## LaLuN2 [P4/mmm], (110) surface, 12.4 Å film
HSE03 results
remark: doubtful: the k-points may have missed a band edge, or a crossing of bands
valence band maximum below the vacuum level: 2.7 eV